orthorhombic Co3NbP2 [Ama2] by r2SCAN+rVV10 -> net magnetic moment 0.4 μB/atom
tetragonal Ca3O2 [P4/nmm] by r2SCAN -> density 2.72 g/cm³, energy above competing phases 35 meV/atom, cohesive energy 4.93 eV/atom, states at Fermi level 0.05 per eV per atom
monoclinic FeNiCuKrS4 [P2_1/m] by r2SCAN+rVV10 -> formation energy -0.1 eV/atom
lithium niobate-type magnesium titanium trioxide by HSE06 -> calculated band gap 5.1 eV; vs experimental value: MgTiO3 (R-3): band gap = 3.7 eV (298 K)
triclinic MoCuF5 [P-1], start: HSE06 by DFT (HSE06) -> band gap of the HSE06 run from which G0W0 starts 2.18 eV
monoclinic Ga2Mo4Ti [Pm] by r2SCAN -> volume 15 Å³/atom
Zn2SnSb2 [Cmcm], (110) surface by r2SCAN+rVV10 -> work function 4.2 eV
monoclinic Ni2Fe3N [C2/m], double counting: fixed, bands: pbesol, kelvin: 600 by PBEsol+DMFT at 600 K with a fixed double counting -> magnetic ions' share of the states at the poorer edge of the gap by DMFT, taken as 0 if there is no gap or a wide band sets it 0.00 %, mean lasting moment of the Fe atoms by DMFT 1.96 μB
monoclinic AlScLa2O6 [P2_1/c] by the RPA on formation and cohesion (on r2SCAN's orbitals) -> formation energy by the RPA -3.71 eV per atom
GaV2O6 [Cm] by r2SCAN+U -> formation energy -2.2 eV/atom
orthorhombic terbium orthochromite (TbCrO3) [Pnma], transition: Néel by HSE06 fit to orders, Monte Carlo -> Néel temperature by the fit to orders in HSE06 83 K; vs experimental value: Néel temperature = 158 K (Cr sublattice)
monoclinic Fe18O27·2H2O [C2] by r2SCAN+U+rVV10 -> density 4.81 g/cm³, energy above competing phases 43 meV/atom
L21 MnCo2Si, (210) facet by r2SCAN -> surface energy 2.6 J/m2
monoclinic Y3Gd2CaKO5Cl6 [Cm] by r2SCAN -> density 3.79 g/cm³
monoclinic BaS3O9 [P2/c] by HSE06 -> net magnetic moment 0.0 μB/atom
monoclinic Zr5CaC3 [P2/c] by r2SCAN (remark: the magnetic order is undecided) -> net magnetic moment 0.0 μB/atom